{"compound": "L10 PdPt", "space_group": "P4/mmm", "system": "(101) surface, 11.2 Å film", "method": "PET-OMAD-S (machine-learned potential)", "surface energy [J/m^2]": 1.6}
{"compound": "GeMg2O8SiZn2", "space_group": "Cm, no. 8", "method": "DFT (PBE)", "formation energy from the elements [eV per atom]": -2.1}
{"compound": "Cd3SSe2", "space_group": "Cm, no. 8", "system": "neutral Se vacancy (site 3 of 4), 36-atom simulation cell, with respect to the elemental phases", "method": "r2SCAN meta-GGA", "formation energy E_f [eV]": 2.9}
{"compound": "lanthanum yttrium oxide", "space_group": "P3m1, no. 156", "system": "(11-20) slab, thickness t = 3.8 Å", "method": "HSE06@PBE", "computed energy band gap [eV]": 4.3}
{"compound": "GaHgInTe4", "space_group": "I-4, no. 82", "method": "r2SCAN meta-GGA", "hole conductivity effective mass (directional harmonic mean) [m_e]": 0.217, "Hill-averaged shear modulus G_H [GPa]": 15.54, "Young's modulus E in the Hill approximation [GPa]": 39.61, "mixing enthalpy with respect to I-42m HgIn2Te4 and I-42m HgGa2Te4 [meV per atom]": -2.542, "polycrystalline Poisson's ratio ν (Hill average)": 0.275, "polycrystalline longitudinal elastic wave velocity v_l [km s⁻¹]": 2.835}
{"compound": "MgSe3Zn2", "space_group": "P3m1, no. 156", "system": "(11-20) slab, thickness t = 6.1 Å", "method": "r2SCAN meta-GGA", "surface energy [J/m^2]": 0.5}
{"compound": "AsCo4S4Sb3", "space_group": "R3, no. 146", "method": "PET-OMat-S+D3(BJ) (machine-learned potential)", "Hill-averaged shear modulus G_H [GPa]": 86.94, "Young's modulus E in the Hill approximation [GPa]": 215.1, "highest phonon frequency at q = 0 for the cell used in the calculation [1/cm]": 371.9, "mixing enthalpy with respect to P213 CoSbS and P213 CoAsS [meV per atom]": 17.90, "polycrystalline Poisson's ratio ν (Hill average)": 0.237, "polycrystalline longitudinal elastic wave velocity v_l [km s⁻¹]": 5.929}
{"compound": "ordered GeSe0.5S0.5", "system": "2D sheet", "method": "WC", "remark": "doubtful: it includes the strain energy of another functional's geometry", "E_mix (reference: GeSe and GeS sheets of the same type) [meV per atom]": 7.495}
{"compound": "wurtzite magnesium sulfide", "method": "DFT (PBEsol)", "static dielectric constant κ": 7, "measured": "MgS (rock salt, Fm-3m): static permittivity 11"}
{"compound": "NiFe", "space_group": "R-3m", "system": "(10-10) surface, 5.8 Å film", "method": "DFT-LDA", "electron work function [eV]": 4.6}
{"compound": "NaCl-type barium selenide", "system": "(001) slab, thickness t = 9.8 Å", "method": "PBEsol+SOC", "CBM depth below vacuum [eV]": 2.4, "measured": "BaSe (cubic, Fm-3m): electron affinity 0.95 eV (298 K)"}
{"compound": "Al2NiRh", "space_group": "P4/mmm, no. 123", "method": "DFT (PBEsol)", "formation energy from the elements [eV per atom]": -0.8}